DFT results

An O vacancy (charge +1; the missing O was bonded to 1 Ga and 2 Zn; nearest metals Ga at 1.9 Å, Zn at 2.3 Å, Zn at 2.3 Å, Zn at 3.1 Å and In at 3.7 Å) in amorphous InGaZnO4 of low density (5.24 g/cm³) was studied in HSE06 (remark: not checked against measurements; a learned potential made the glass), where its energy relative to the mean of the two neighbouring charge states (positive if this form is never stable) equals 0.37 eV.